When a (120)-oriented Cu₂NS₄ surface (Pca2₁, no. 29) is calculated with r²SCAN+rVV10 (remark: perhaps lowered by a distortion), the surface formation energy is 0.52 J/m².
When Mg₃In₂Cl₈ (R3̄m, no. 166) is calculated with a learned potential, on slabs that it relaxed and DFT didn't, the area-weighted surface energy of the Wulff shape (MLIP-relaxed slabs, no DFT relaxation) is 0.16 J/m², the Wulff area fraction of the main facet family from slabs relaxed with a machine-learning potential but not with DFT is 53 %, the equilibrium crystal shape (ECS) flatness (slabs relaxed by ML potential, not DFT) is 2.54, the elongation of the Wulff polyhedron based on surface slabs relaxed by a machine-learned force field instead of DFT is 1 and the sphericity of the equilibrium crystal shape from slabs relaxed with a machine-learning potential rather than DFT is 0.79.
When BaInAsTe (P2₁/c, no. 14) is calculated with DFT-HSE06, the calculated band gap is 0.96 eV.
We ran HSE06+D3 on NaCuMgSnS₄ (I4̄, no. 82) and found that its formation enthalpy is -0.89 eV atom⁻¹.
When Sc₃V₁₃C₁₄ (R32, no. 155) is calculated with DFT-r2SCAN, the net magnetic moment μ is 0.00 μB per atom.
When Mo₂AlSi (Cmcm, no. 63) is calculated with DFT-r2SCAN, the formation enthalpy is -0.15 eV atom⁻¹.
When Pt₃Ga₅ (I4/m, no. 87) is calculated with DFT-r2SCAN, the shear modulus G is 35 GPa and the Young's modulus of elasticity is 97 GPa.
When B₁₄As₃P₁₁ (P3m1, no. 156) is calculated with r²SCAN+rVV10, the crystallographic density D_x is 3.53 g cm⁻³, the energy above the convex hull of competing phases is 32 meV per atom and the E_coh per atom is 5.26 eV atom⁻¹.
We ran the study of doping limits (r²SCAN, against HSE06's band edges) on Mg₈NbSb₃N₁₂ (P2, no. 3) and found that its p-type doping limit relative to the valence band maximum is 0.97 eV, its CBM energy minus n-type Fermi-level pinning energy is 1.40 eV and its lower of the two doping limits, each measured into the gap from its band edge is 0.97 eV.
We ran r²SCAN+U on Tl₂WO₄ (P1̄, no. 2) and found that its high-frequency relative permittivity is 5.05, its lowest optical phonon frequency ω_opt(Γ) is 33 cm⁻¹ and its ω_max(Γ) with LO–TO splitting is 861 cm⁻¹.
When Ba₂VS₄ (Pnma, no. 62) is calculated with DFT-r2SCAN (remark: the magnetic order is undecided), the max. atomic moment is 0.86 Bohr magnetons, the net magnetization is 0.06 T and the ferromagnetic stabilization energy relative to the lowest competing magnetic order is 4 meV per magnetic atom.
When Tl₅Bi₃O (I4/mcm, no. 140) is calculated with r²SCAN+rVV10, the formation enthalpy is -0.13 eV atom⁻¹.